crystal & symmetry & system & theory & remark & result \\
\hline
Ca2FeSbO6 & P21/c & neutral Fe-on-Ca antisite, 40-atom cell & DSH & not the ground state & calculated gap between the highest occupied and lowest unoccupied levels 3.734 eV; total spin magnetic moment of the cell 24 μB; maximum spin magnetic moment on a single atom 4.386 μB \\
Al$_{2}$Ga$_{6}$As$_{7}$Sb & Pmm2 & neutral As vacancy (site 2 of 4), supercell of 32 atoms & LAK & - & calculated gap between the highest occupied and lowest unoccupied levels 0.000 eV \\